[r2SCAN] Ni2SiSr (space group R-3m, no. 166): mass density = 5.296 g cm⁻³, average nearest-neighbor distance = 2.495 Å, lattice constant a = 4.009 Å, c-axis length = 15.76 Å, average of the 6 shortest interatomic distances from the Si site = 2.339 Å